- indium gallium zinc oxide (InGaZnO4) (P2/m, no. 10), Mg replacing Zn neighboring Zn on the Ga site, with its cations ordered, net spin 1 μB at charge 0 and 0 μB at charge -1: DD-r²SCAN mass-weighted displacement ΔQ between the charge states (0/-1) 2.87 amu^½ Å, largest displacement of an atom between the charge states (0/-1) 0.16 Å
- cyclo[CCHCH2CHCHCHCHCH]* on Al/Cu-terminated θ CuAl2 (101): rev-vdW-DF2 net Bader charge on the adsorbate -1.52 e, work function change on adsorption (one adsorbate per 1.41 nm²) -0.36 eV, highest harmonic wavenumber of the adsorbate 3043 cm-1
- GeS2 glass, one HCl molecule, at one cell's lowest site, centred 3.56 Å from the nearest atom of the undisturbed glass, closest contact H to S 2.37 Å: r²SCAN+rVV10 (remark: not checked against measurements; a learned potential made the glass; for the intact gas, which may also react with the glass) solution energy (from the free gas, negative if bound) -0.45 eV, zero-point correction to the solution energy 0.03 eV
- aqueous [Cr(C2H4NO2)2(H2O)2]⁺, octahedral, quartet, ligand bound by 2 amine N and 2 carboxyl O; ligand, in any protonation state: glycinate: ωB97M-V/SMD//B3LYP-D4 with no outer waters intrinsic atomic orbital charge on Cr 1.49 e, mean intrinsic atomic orbital charge per glycinate ligand -0.43 e, mean intrinsic atomic orbital charge per water ligand 0.18 e, intrinsic atomic orbital charge on the most positive H 0.448 e, spin population on Cr 2.98
- aqueous reaction of the OH⁻ ion with Zr(OSiH3)2(OH)–OSiH3 (a molecular model of zirconium silicate) to cleave the Zr–O linkage, 3 further explicit waters, etchant at 1 mol/L, hydrolysis: PBE0-D3(BJ)/SMD//B3LYP-D4 (remark: this method missed its lab check; the vibrations don't confirm a saddle; includes the metal's uptake of water; the metal may hold too few waters; forms with a further bridge, which can be much lower, were left out) Gibbs energy of the transition state relative to the separated reactants (Zr-O breaks, 25 °C) -3.6 kJ/mol
- ferroelectric orthorhombic HfO2, C replacing O neighboring the O vacancy, charge +3, spin 1/2, on the O site with 3 Hf at a mean 2.10 Å and the O site with 4 Hf at a mean 2.18 Å, about C1 symmetry, nucleus: Hf with 6 O at 2.02 to 2.18 Å, 2.99 Å from the atom with the most spin: r²SCAN on HSE06 geometries (remark: the electron may be partly the host's own; the isotropic part lacks core polarization) isotropic ¹⁷⁷Hf hyperfine coupling a 11.4 MHz, axial ¹⁷⁷Hf hyperfine coupling b (A∥ = a + 2b) 2.53 MHz
- pristine molybdenum (110) substrate, surface Mo atom (bonded to 10 Mo, and to 2 C of the adsorbate; 0.1 Å above the adsorbate-free surface's top heavy atom; one of 2 alike) beside intact adsorbed SiPh(OMe)3, coverage 0.65 per nm²: r²SCAN+rVV10 shortest bond length Mo-Mo 2.73 Å, longest bond length Mo-Mo 3.15 Å, shortest bond length Mo-C (to the adsorbate) 2.20 Å, longest bond length Mo-C (to the adsorbate) 2.49 Å
- the gas-phase ion-pair formation e⁻ + ScCp2(SH) → ScCp(SH)⁺ + Cp⁻ + e⁻: PBE0-D3(BJ)//ωB97X-D3(BJ) (remark: not checked against measurements) thermochemical threshold energy at 0 K 8.44 eV
- hydrogen interstitial (H_i) in amorphous Ga-Zn oxide with Ga:Zn = 1:1, mean over samples: HISS + transition-state theory with r²SCAN prefactors (remark: a learned potential made the glass; the activation energy is too high, to judge by measurements) log10 of the defect's diffusivity in cm²/s (at 100 °C, Fermi level at the conduction band minimum, with trapping at charge -1) -24.1, log10 of the defect's diffusivity in cm²/s (at 200 °C, Fermi level at the conduction band minimum, with trapping at charge -1) -19.2, log10 of the defect's diffusivity in cm²/s (at 300 °C, Fermi level at the conduction band minimum, with trapping at charge -1) -16.0
- hafnon (HfSiO4), Pt replacing Si: r²SCAN Bader charge of the Pt atom (defect charge +1) 1.67 e, Bader charge of the Pt atom (defect charge 0) 1.45 e, Bader charge of the Pt atom (defect charge -1) 1.19 e, Bader charge of the Pt atom (defect charge -2) 0.85 e, Bader charge of the Pt atom (defect charge -4) 0.07 e
- 2H-WSe2 (P63/mmc) with F on 6.25% of the Se sites (2.0×10²¹ cm⁻³), bulk layered crystal, periodic array of neutral dopants, at the undoped r2SCAN+rVV10 lattice, site symmetry m, no spin-orbit coupling: TASK on r²SCAN+rVV10 geometries (remark: not checked against measurements; another form is close in energy, and other methods may prefer it; other states lie between the host-like edges) calculated change in the band gap on doping (between the host-like band edges) 0.080 eV
- additional Y atom in organosilicate glass (SiCOH) containing one CH3 group for every three Si, charge +1, mean over cells: r²SCAN+rVV10 on r²SCAN geometries (remark: not checked against measurements; the glass is a bond-switching model; a lower path may be missing; a saddle is unconfirmed) barrier to migrate 10 Å from its lowest site 3.50 eV